formula, symmetry, system, method, remark, result
intermetallic Mg3RhCu2 (110) surface, P4/mmm, film 4.4 angstroms in thickness, hybrid DFT (HSE06), doubtful: it includes the strain energy of another functional's geometry, surface energy 1.20 J/m2
Rb3CrH6, Fm-3m, "Cs substituting for Rb (12-fold site), 1 in 12", DSH, -, calculated widest gap near the Fermi level 6.059 eV; calculated gap between filled and empty levels 6.059 eV; net spin moment of the cell 12 μB; largest spin moment on one atom 3.179 μB
intermetallic Fe3Al (10-10) surface, P6_3/mmc, film 8.8 angstroms in thickness, DFT-PBEsol, -, work function 4.65 eV
strontium gold arsenide (SrAuAs), P-6m2, "(11-20)-oriented surface, film 4.4 angstroms in thickness", r2SCAN+SOC, -, calculated band gap 0.60 eV
intermetallic V6W5Mo (001) surface, Immm, film 19.3 angstroms in thickness, r2SCAN+SOC, -, density of states within about 0.2 eV of the Fermi level 0.854 states/eV per atom
1T-TiS2, P-3m1, "Nb substituting for Ti, 1 in 9", PBEsol+DMFT, -, largest lasting moment of a d shell in the paramagnet 0.116 μB; largest instantaneous moment of a d shell 1.633 μB
TiHf2S2Se4, -, 2D slab, DFT (LDA), -, electron affinity 5.59 eV
calcium tantalum nitride (CaTaN2), R-3m, -, DFT (r2SCAN), -, density of states within about 0.2 eV of the Fermi level 0.319 states/eV per atom; mean Fermi velocity 5.950 10⁵ m/s
intermetallic MnNi2Al3, -, "(110) slab, thickness of about 8 Å, with substitution of the outermost Al by Ga", HSEsol, -, work function 4.84 eV
Hg4Se3Te, Pmn2_1, "neutral vacancy on the mercury sublattice (VHg) (site 1 of 3), 32 atoms/cell", DFT-PBEsol, "doubtful: the moment doesn't fit the electron count, so bands are partly filled on this k-mesh", calculated gap between filled and empty levels 0.000 eV
PdZn3, Pm-3m, "(111) surface, 4.4 Å film", WC, -, calculated band gap 0.00 eV
iron aluminum silicide (FeAl6Si2), P-62m, "(10-10)-oriented surface, film 11.5 angstroms in thickness", DFT (r2SCAN), -, mean distance to the nearest neighbour 2.457 Å; distance between the film's outermost nuclei 9.755 Å; shortest distance between two atoms 2.362 Å
calcium vanadium oxide (Ca3V2O8), C2/m, "zirconium on the vanadium site (Zr_{V}), 1 out of 8", DFT-PBEsol, -, substitution energy 1.81 eV
Ca2GeS4, Ama2, -, hybrid DFT (HSE06), -, calculated widest gap near the Fermi level 3.619 eV; calculated gap between filled and empty levels 3.619 eV
intermetallic Hf3ZrCo4, R-3m, "neutral cobalt antisite on the zirconium site (CoZr), pure-element reservoirs, 32-atom supercell", DFT-PBEsol, doubtful: the cell isn't fully relaxed, defect formation energy 0.98 eV
scandium silicide (ScSi), Pnma, -, DFT (r2SCAN), -, lattice constant a 7.399 Å; lattice constant b 3.665 Å; lattice constant c 5.342 Å